Computed values

KAuCdTe2 [P2/c] / mBEEF (remark: doubtful: it relaxed to a cell whose proportions differ from the given one's by over 8%) / electron band mass: 0.39 m_0
Ga4AlAsP4 [Imm2], +6.75% shear strain between [100] and [010] / SCAN+rVV10 / electron band mass: 0.32 m_0
CdBi2S4 [R-3m] / HSE06+D3 / electron band mass: 0.24 m_0
C10H8I2N2Pt [C2/c], at 6 GPa / HSE06+D3(BJ) (remark: doubtful) / electron band mass: 2.32 m_0
Li2CrBr4 [C2/m] / r2SCAN meta-GGA / electron band mass: 1.68 m_0
ZnS [P63mc], +2.25% uniaxial strain along [1-100] / GGA-PBEsol / electron band mass: 0.17 m_0 [experimental value: unstrained ZnS (phase not stated): electron mass = 0.28 m_e (at Γ)]
BClBrI [P21/m] / MGGAC / electron band mass: 2.76 m_0
monoclinic CdSiO3, +2% uniaxial strain along [010] / AM05 / electron band mass: 0.38 m_0
BeZnTe2 [I-42d] / GGA-PBEsol / electron band mass: 0.34 m_0
36H-SiC [P3m1], -1.5% biaxial strain in the (0001) plane / SG4 / electron band mass: 0.51 m_0 [experimental value: unstrained SiC (phase not stated): electron mass = 0.6 m_e]
Ag2B2S2TeSe [C2] / GGA-PBEsol / electron band mass: 0.31 m_0
Ga2In3N5 [C2/m] / r2SCAN meta-GGA / electron band mass: 0.23 m_0